First-principles data

Within r2SCAN+rVV10, orthorhombic ordered Mg0.5Hg0.25Cd0.25S (Pmn2_1) (remark: no self-trapped carrier was found) is found to have a self-trapping energy of the hole polaron of 0.00 eV. Y3InO6 (R-3) was studied in r2SCAN+rVV10, where its bulk modulus B0 equals 156 GPa. Within DFT (r2SCAN), cubic Mn3GaN (Pm-3m) is found to have a highest magnetic moment on any atom of 3.17 Bohr magnetons, a saturation magnetic polarisation Js of 0.64 T, a Fermi-level spin polarization magnitude of 14 % and an energetic preference for ferromagnetism over the lowest-lying alternative ordering of -109 meV per magnetic atom. When it is measured, the ordered moment is 2.34 μB (cubic, for Mn, 4.2 K). Within hybrid DFT (HSE06), rhombohedral Cu2Cd3P10 (R3m) is found to have a Nv*K* for holes (HSE06) of 5.1, a mh* in the lightest direction (HSE06) of 0.32 m_0, a largest principal hole effective mass (HSE06) of 0.66 m_0, a minimum vertical separation between the two highest valence bands near the VBM (HSE06) of 0.73 eV, an assured hole complexity factor calculated with the HSE06 hybrid functional of 5.1 and an assured HSE06 hole DOS effective mass of 1.45 m_0. tetragonal Ba2Zn3Ga5 (P-4m2) was studied in r2SCAN+rVV10, where its modulus of elasticity in shear equals 31 GPa and its elastic modulus (E) equals 79 GPa. Within DFT (r2SCAN), hexagonal LaMg4Ir (P-62m) is found to have a total magnetic moment per atom of 0.00 μB per atom. tetragonal HfCo2Si2 (I4/mmm) was studied in DFT (r2SCAN), where its volume per atom equals 13.0 Å³ per atom. tetragonal Ag2CuSbSe4 (I-4) was studied in the study of doping limits (r2SCAN+rVV10, against HSE06's band edges), where its upper limit of the Fermi level under n-type doping, measured down from the CBM equals -0.08 eV and its p-type doping limit relative to the valence band maximum equals -0.45 eV. Within r2SCAN+U, triclinic Ba7W16SbO48 (P1) is found to have a ρ_calc of 7.06 g cm⁻³ and a formation energy ΔEcp relative to the most competing phases of 102 meV/atom. Within r2SCAN+rVV10, monoclinic P4S6 (P2_1/m) is found to have an E_form of -0.20 eV atom⁻¹. In the lab, P2S3 (phase not stated) shows a formation enthalpy of -19.2 kcal/mol (298 K). Li2Cu2ZrSe4 (C2/m) was studied in r2SCAN+rVV10, where its ρ_calc equals 5.30 g cm⁻³, its formation energy ΔEcp relative to the most competing phases equals 27 meV/atom and its cohesive energy (E_coh) equals 4.19 eV atom⁻¹. BiIn3Te4 (I4/mmm) was studied in r2SCAN+rVV10, where its volume per atom equals 31.0 Å³ per atom.